Simulation summary

HfO2(001) (monoclinic, hydroxylated, bridging OH at 7.6 nm⁻²), F atom (bonded to Xe, and to Hf of the surface) of intact adsorbed XeF2, 0.95 nm⁻² coverage by r2SCAN on r2SCAN+rVV10 geometries (remark: at best metastable, as a reacted form is lower; less sure, as electrons probably drifted into a level that the hole pulls down) -> Bader charge of F with the core hole (hole charge included) -0.02 e, extra electrons in the adsorbate's Bader volumes with the core hole relative to the ground state (overestimate of charge transfer) 0.25